Computed values

ωB97M-V//ωB97X-D3(BJ) predicts that gas-phase cleavage of the parent ion TaOCl₂⁺ into the fragment ion TaOCl⁺ and atomic Cl (remark: not checked against measurements) has a dissociation energy at 0 K of 4.49 eV.